DFT results

Crystal & Space group & System & Theory & Remark & Result & measured \\
\hline
tetragonal MoB(100) surface & - & film thickness 6.2 Å & HSE & - & calculated band gap 0.00 eV & bulk MoB (α, I41/amd): band gap 0 eV (metallic, no gap) \\
InAl4GaTe3Se3 & Cm & - & optB88-vdW & doubtful: it includes the strain energy of another functional's geometry & E$_f$ -0.58 eV/atom & - \\
monoclinic Ge2 Ni1 Sr2(010) surface & C2/m & film thickness 4.3 Å & HSE & - & calculated band gap 0.00 eV & - \\
trigonal Al1 Si2 Y1(10-11) surface & P-3m1 & film thickness 13.5 Å & HSE & - & work function Φ 4.35 eV & - \\
Ni2CuAl5 & R3m & - & MACE-MPA-0 (machine-learned potential) & without LO-TO splitting & maximum zone-center phonon frequency (no LO-TO splitting) 322 cm^-1 & - \\
orthorhombic La1 Ni1 Rh1 Sb1 Sn1 & Cmme & In replacing Sb, site fraction 1/6 & MACE-MPA-0 (machine-learned potential) & - & energy of substitution 1.04 eV & - \\
tetragonal La1 Mg5 Y2 & I4/mmm & neutral Y monovacancy, 40-atom supercell, referenced to the pure elements & r²SCAN & - & E$_{form}$ 1.58 eV & - \\
monoclinic Fe3 Li4 Nb1 O12 & P2 & neutral Fe monovacancy (site 2 of 3), 40-atom supercell, referenced to the pure elements & GGA-PBEsol & not the ground state & E$_{form}$ 9.67 eV & - \\
hexagonal In1 Sn3 & P-6m2 & - & PET-MAD-S 1.6 (machine-learned potential) & - & mean atomic volume 26.8 Å^3/atom & - \\
K2HOCl & P21/m & (010) surface, 8.3 Å film & HSE & - & EA 1.01 eV & - \\
monoclinic Nb1 S5 Se5 W4 & Cm & free-standing 2D crystal, 1-layer & rVV10 & doubtful: the average over energy may be far from the value at the Fermi level itself, and can even change the other way & density of electronic states g(E) within roughly 0.2 eV on either side of the Fermi level 0.321 states/eV per atom & - \\
hexagonal As1 N2 S1 Zr4(11-20) surface & P-6m2 & film thickness 8.4 Å & HSE & - & density of electronic states g(E) within roughly 0.2 eV on either side of the Fermi level 0.387 states/eV per atom & - \\